Within RPBE//r²SCAN+rVV10, the reaction O-GaMe2* + OH → O-GaMe(CH2)* + H2O (hydrogen abstraction by a radical; following O-H* + GaMe3 → O-GaMe2* + CH4; the grafted Ga is bonded to one O and one OH of the surface) on OH-terminated α-cristobalite SiO$_2$(101) with 4.9 OH nm⁻² as single silanols (1.63 nm² cell) (remark: not checked against measurements; a lower path may exist; depends by tenths of an eV on whether the radical is hydrogen-bonded; depends on whether the radical takes a hydrogen bond; the saddle may be that of another motion) is found to have an activation barrier (from the adsorbed state) of 0.20 eV, a transition-state energy (relative to the separated reactants) of -0.09 eV and a reverse barrier (from the adsorbed products) of 0.61 eV. Within rev-vdW-DF2//r²SCAN+rVV10, the reaction O-H* + SnMe4 → O-SnMe3* + CH4 (first ligand exchange) on (0001) surface of α-Al$_2$O$_3$, hydroxylated with 15.3 bridging OH per nm² (1.37 nm² cell) (remark: r2SCAN+rVV10 missed its lab check on barriers) is found to have an activation barrier (from the adsorbed state) of 1.78 eV, a transition-state energy (relative to the separated reactants) of 1.33 eV, a reverse barrier (from the adsorbed products) of 2.36 eV and an overall barrier (largest rise from any state to a later one, desorption included) of 1.78 eV. The etch step (*Ge)(*GeH)2GeI + HI(g) → (*GeH)2GeI2 + *GeH (HI breaking the Ge-Ge back bond) on H-terminated Ge(110) (one H per surface Ge atom) (1.36 nm² cell) was studied in r²SCAN+rVV10 (remark: this method missed its lab check on barriers; other bonds change too), where its activation barrier (from the adsorbed state) equals 1.95 eV, its transition-state energy (relative to the separated reactants) equals 1.75 eV, its reverse barrier equals 1.97 eV and its overall barrier (largest rise from any state to a later one) equals 1.95 eV. The etch step (*N)2(*NH)SiF + HCl(g) → (*N)(*NH)SiClF + *NH (HCl breaking the Si-N back bond (to *N)) on (0001) face of beta-Si$_3$N$_4$ carrying 6.0 OH and 6.0 NH groups per square nanometer (1.50 nm² cell) was studied in HSE06-D3(BJ)//r²SCAN+rVV10 with a ωB97M-V cluster correction (remark: r2SCAN+rVV10 missed its lab check on barriers; the surface is metastable, as it has a lower form), where its activation barrier (from the adsorbed state) equals 1.62 eV. The reaction N-H* + ZnEt2 → N-ZnEt* + C2H6 (first ligand exchange) on aminated monoclinic HfO2(001), with 3.8 bridging NH2 and 3.8 bridging OH per nm² (1.06 nm² cell) was studied in HSE06-D3(BJ)//r²SCAN+rVV10 (remark: r2SCAN+rVV10 missed its lab check on barriers), where its activation barrier (from the adsorbed state) equals 1.48 eV, its transition-state energy (relative to the separated reactants) equals 0.30 eV, its reverse barrier (from the adsorbed products) equals 1.56 eV and its overall barrier (largest rise from any state to a later one, desorption included) equals 1.48 eV. The etch step (*Si)(*SiH)2SiH + NF2(g) → (*Si)(*SiH)2Si• + NHF2(g) (NF2• taking H) on H-terminated Si(110) (one H per surface Si atom) (1.25 nm² cell) was studied in HSE06-D3(BJ)//r²SCAN+rVV10 with a ωB97M-V cluster correction (remark: r2SCAN+rVV10 missed its lab check on barriers; semilocal DFT tends to lower or remove radicals' barriers), where its activation barrier (from the adsorbed state) equals 0.68 eV, its transition-state energy (relative to the separated reactants) equals 0.57 eV, its reverse barrier (from the adsorbed products) equals 0.61 eV and its overall barrier (largest rise from any state to a later one, desorption included) equals 0.68 eV. Within r²SCAN+rVV10, the reaction GaCH3* → Ga* + CH3* (decomposition of an adsorbed fragment; the group's CH3 moves to a surface Ge atom that is two bonds from its site) bridging the two atoms of one dimer (Si and Si) on otherwise clean Si$_{0.5}$Ge$_{0.5}$(001)-(2×1) coherently strained to Si (−2.0% strain) (2.36 nm² cell) (remark: this method missed its lab check on barriers; one random arrangement of the alloy; the surface rearranged as it relaxed) is found to have an activation barrier (from the start of the path) of 0.97 eV and a reverse barrier of 1.56 eV.